Computed values

PET-OMat-S+D3(BJ) (machine-learned potential) gives Cs4BeBi2 (space group R-3m) a formation energy of -0.23 eV/atom.
r2SCAN+D3(BJ) gives InGa6Sb5As2 (space group R3m) (remark: doubtful: it includes the strain energy of another functional's geometry) a formation energy of -0.25 eV/atom.
r²SCAN predicts that orthorhombic Mg1 Si1 (space group No. 62) has a volume of 18.9 Å³/atom.
vdW-DF-C09 gives tetragonal Ga2 La1 Sb1 (space group No. 123) (remark: doubtful) a mean Fermi velocity of 5.885 10⁵ m/s.
SOGGA gives ScInAl2N4 (space group R-3m) a lowest optical phonon at the zone centre (negative if imaginary) of 117.3 cm⁻¹, a mean electronic relative permittivity of 7.698, a long-wavelength refractive index (mean over directions) of 2.775 and a birefringence (extraordinary less ordinary index) of 0.023.
PBEsol gives GaBAsSb (space group P3m1) (remark: doubtful) a density of states within about 0.4 eV of the Fermi level of 0.162 states/eV per atom.
PBEsol predicts that trigonal Ba2 Mn1 Se6 Ti1 (space group No. 164) (biaxial ε∥ = +2.25%, (0001) plane) (remark: not the ground state) has a density of states within about 0.2 eV of the Fermi level of 0.323 states/eV per atom, a spin polarisation near the Fermi level of -5.94 %, a largest spin moment on one atom of 2.690 μB, an energy relative to the unstrained cell of 6.554 meV/atom and a mean in-plane stress, positive in tension of 1.853 GPa.
HSE12s gives tetragonal Mg1 Si2 Sr1 Zn1 (space group No. 119) (constrained to the SrAgZnSi₂ lattice) a density of states within about 0.2 eV of the Fermi level of 0.133 states/eV per atom.
r²SCAN gives monoclinic Se3 Sn2 Te1 Zn2 (space group No. 8) a volume of 28.4 Å³/atom.
r2SCAN+rVV10 gives trigonal Ag1 Al3 Ir1 Mo3 (space group No. 156) (remark: doubtful: the average over energy may be far from the value at the Fermi level itself, and can even change the other way) a density of states within about 0.2 eV of the Fermi level of 0.469 states/eV per atom.
PET-OMat-S (machine-learned potential) predicts that Sr2HfS4 (space group Pbam) has a lowest optical phonon at the zone centre (negative if imaginary) of -32.21 cm⁻¹.
PET-MAD-S 1.6 (machine-learned potential) predicts that monoclinic Ca1 F1 S1 (space group No. 12) has a formation energy of -2.91 eV/atom.
HSE06+D3 gives SO2 (space group Aea2) (at 1 GPa) a longest distance from S to its first shell of neighbours of 1.423 Å.
r2SCAN+SOC gives cubic Br3 P1 Sr3 (space group No. 221) an electron effective mass of 0.42 m_e.
SOGGA predicts that orthorhombic Ba2 Br5 (space group No. 72) has a formation energy of -2.03 eV/atom.
LDA (VWN) predicts that Cs2Sr2PBi (space group P4mm) has a theoretical smallest direct gap of 0.753 eV.
LDA predicts that rhombohedral Cd1 O3 Sn1 (space group No. 161) has an electron effective mass of 0.15 m_e.
PBEsol predicts that ScAlF6 (space group Fm-3m) (remark: without LO-TO splitting) has a highest zone-center phonon of 673 cm-1.
SevenNet-l3i5 (machine-learned potential) predicts that Ba3La4S9 (space group R3) has a volume of 32.5 Å³/atom.
rVV10 gives trigonal S3 Se1 Ti1 V1 (space group No. 156) a bulk modulus of 40 GPa.
r²SCAN predicts that MgCd4SeS4 (space group I-4) has a volume of 25.4 Å³/atom.
r²SCAN gives CdHgSSe (space group P3m1) (remark: doubtful: the gap is so narrow that the bands may be crossed or inverted) a theoretical band gap of 0.03 eV.
PBEsol predicts that CsCuClBr (space group Cmcm) has a static dielectric constant of 7.0.
r²SCAN predicts that rhombohedral Ge2 Ni2 Ti1 Zr1 (space group No. 160) has a highest zone-centre vibration of the computed cell of 291.6 cm⁻¹.